Q: What does PW6B95-D3(BJ)//ωB97X-D3(BJ) give for RhCl3 + Cl2 → RhCl5 (gas phase, oxidative addition) (remark: the same calculation in ωB97M-V missed its lab check on activation energies; a ground state's spin is unsure; spin-contaminated)?
A: The Δ‡H at 298 K (singlet PES, referenced to separated reactants) is 35.6 kJ mol⁻¹.

Task: estimate the r2SCAN-D4//ωB97X-D3(BJ) result for the homogeneous gas reaction in which Al(CH3)2Cl and SiCl(CH3)3 swap ligands to yield Al(CH3)Cl2 and Si(CH3)4 (remark: not checked against measurements).
Answer: Δ‡H at 298 K (singlet PES, referenced to separated reactants) 77.9 kJ mol⁻¹

Q: What does PBE0-D3(BJ)//ωB97X-D3(BJ) give for the gas-phase protolysis Cu(P(CH3)3)Cp + HI → Cu(P(CH3)3)I + CpH (remark: the same calculation in ωB97M-V missed its lab check on activation energies)?
A: The Δ‡H at 298 K (singlet PES, referenced to separated reactants) is -10.7 kJ mol⁻¹.

Q: What does r2SCAN-D4//ωB97X-D3(BJ) give for MoF5 + CH3OH → Mo(CH3O)F4 + HF (gas-phase protonolysis) (remark: the same calculation in ωB97M-V missed its lab check on activation energies; the saddle lies below the separated products)?
A: The activation enthalpy ΔH‡ at 298 K for the doublet pathway from isolated reactants is -36.4 kJ mol⁻¹.